First-principles data

The removal of one surface atom as Zr(g) on I-adsorbed ZrN(100) (θ = 2.4 I/nm², initially adsorbate-free surface) (lateral cell area of 0.84 nm²) was studied in RPBE//r2SCAN+rVV10 (remark: not checked against measurements; an upper bound), where its removal energy (at the easiest site found, with any ligands taken from the surface) equals 8.37 eV. An O atom (neighbours Ga at 1.83 Å (which has 4 O), Ga at 1.87 Å (5 O), In at 2.06 Å (6 O)) in amorphous In-Ga-Zn oxide (In:Ga:Zn = 2:3:1) (defect-free, quenched sample 3, 1 eV broadening, energy scale calibrated to ZnO's measured peak) was studied in LAK with a full core hole on r2SCAN geometries (remark: such values missed their lab check; a learned potential made the glass), where its onset of the O K-edge absorption (where the cross-section reaches 0.25 Mb) equals 532.57 eV, its centroid of the O K-edge absorption (over 528 to 548 eV) equals 538.98 eV, its peak energy of the O K-edge absorption (1st of 4 peaks) equals 534.5 eV, its peak energy of the O K-edge absorption (2nd of 4 peaks) equals 538.0 eV, its peak energy of the O K-edge absorption (3rd of 4 peaks) equals 540.8 eV and its peak energy of the O K-edge absorption (4th of 4 peaks) equals 546.0 eV. Within GGA-PBEsol, polar Pca2₁ Hf0.5Zr0.5O2 containing Ba on 3.12% of cation sites together with compensating O-site vacancies on 1.56% of O sites ((111) epitaxial film, biaxial strain of +3%, alloy modelled by one Zr16Hf15BaO63 SQS, spatially uniform switching by oxygen transit through the metal planes, via Pbcm) (remark: the same calculation in r2SCAN+rVV10 missed its lab check; real films switch at far lower fields) is found to have an intrinsic coercive field from the path's steepest slope (forward) of 17.1 MV/cm and an intrinsic coercive field from the path's steepest slope (backward) of 15.0 MV/cm. The band of the symmetric N-C stretch of CH3 bonded to N (3 modes per cell) at the reacting site after the step Ge-H* + Hf(NMe2)4 → Ge-Hf(NMe2)3* + HNMe2 on Ge(100)-(2×1)-H phase with all dimers doubly occupied as H–Ge–Ge–H (lateral cell size 1.3 nm²) was studied in rev-vdW-DF2 (remark: the product may have lower forms), where its mean length of the stretching bonds equals 1.455 Å. B on C's site next to Mg on Si's site in 4H-SiC in P63mc (4H polytype, charge -2, spin 1/2, on the quasi-cubic site of C and the quasi-cubic site of Si, about C3v symmetry, nucleus: Mg with 3 C at 2.07 Å and 1 B at 2.21 Å, part of the defect, 2.21 Å from the atom with the most spin) was studied in PBEsol on HSE06 geometries (remark: the isotropic part lacks core polarization), where its isotropic ²⁵Mg hyperfine coupling a equals -11.7 MHz and its axial ²⁵Mg hyperfine coupling b (A∥ = a + 2b) equals -4.23 MHz. Within PBEsol on r2SCAN geometries, substitutional Zn on the Nb site in amorphous NbN (averaged over sites) (remark: not checked against measurements; a learned potential made the glass; only 1 site gave a value; sites were chosen for an easy hop of the host's atom) is found to have a binding energy to a neighbouring Nb vacancy (positive if they attract) of 0.04 eV, a barrier to hop into a neighbouring Nb vacancy of 0.12 eV and an activation energy of the vacancy hop relative to Nb's own (barrier difference less binding) of -2.02 eV. Ge at the S position in galena (PbS) in Fm-3m (μ_i = μ_i(pure element) for every species) was studied in HSE (remark: not checked against measurements), where its formation energy with Fermi level at valence band top (charge +2) equals 3.25 eV. the second intermediate in the aqueous cleavage of the Si-N bond of Si(NHSiH3)(NH2)2-NHSiH3 (a cluster model of silicon nitride) by OH⁻ with N(CH3)4⁺ (3 further explicit waters, etchant at 1 mol/L, its parts already together, associative path; at this point: adduct) was studied in ωB97M-V/SMD//B3LYP-D4, where its Si-N Wiberg bond order (bond to the leaving group) equals 0.72, its intrinsic atomic orbital charge on the central Si equals 1.71 e, its intrinsic atomic orbital charge on the leaving N equals -1.18 e and its Si-O Wiberg bond order (new bond) equals 0.58. A Ga atom (bonded to 4 O; 3.83 Å from the defect) at interstitial H (charge -1; as a hydroxyl; nearest metals Ga at 2.4 Å, In at 2.6 Å, Ga at 2.7 Å, Ga at 2.9 Å and Ga at 2.9 Å) in amorphous In-Ga-O with In:Ga = 1:5 was studied in r²SCAN (remark: not checked against measurements; a learned potential made the glass; metals trap two of the electrons, and in HSE06 such forms are almost never as stable as charge +1; without the cell's charged background, about 0.2 eV higher per unit of positive charge; with the core hole its sign may differ), where its initial-state Ga 1s binding-energy shift (relative to its element's mean in the defect-free film) equals -0.19 eV and its initial-state Ga 1s binding-energy shift (relative to the same atom without the defect) equals 0.04 eV. An O atom (bonded to 2 In and 2 Zn; 2.61 Å from the defect) at interstitial H (charge -1; as H on metal; nearest metals Zn at 1.6 Å, Zn at 1.8 Å, Zn at 2.5 Å, In at 2.9 Å and Zn at 3.3 Å) in amorphous In-Zn-O with In:Zn = 1:2 was studied in HSE06 on r2SCAN geometries (remark: such values missed their lab check; a learned potential made the glass; usually not the lowest form at this charge; the sign means little, as η is near 1), where its quadrupole coupling C_Q of ¹⁷O equals 2.73 MHz. Within r2SCAN-D4/SMD//B3LYP-D4, the aqueous oxidation of the Zn-Te bond of Zn(OH)(H2O)2-TeH (a cluster model of ZnTe) by H2O2 (3 further explicit waters, etchant at 1 mol/L, multistep oxidation) (remark: this method missed its lab check; the change with temperature is unreliable; the metal has fewer neighbors than in many solids, so may react far more easily than its film; the metal may hold too few waters; ωB97M-V's barriers on metals are below measured ones) is found to have a log10 of the Eyring rate per bond in s⁻¹ (80 °C, 1 mol/L of etchant) of 6.0. A surface Hf atom (bonded to 6 O, and to Br of the adsorbate; 1.1 Å below the adsorbate-free surface's top heavy atom) beside reacted HBr (split into Br (on Hf) and H (on O)) on hydroxylated monoclinic HfO2(001), with 7.6 bridging OH per nm² (coverage 0.95 per nm²) was studied in PBEsol ΔSCF on r2SCAN+rVV10 geometries (remark: its lab check passed, but had no case like this; other products may be lower; less sure for a transition metal in a compound), where its core-level Hf 4f7/2 binding-energy shift (relative to the substrate's own line) equals 0.30 eV.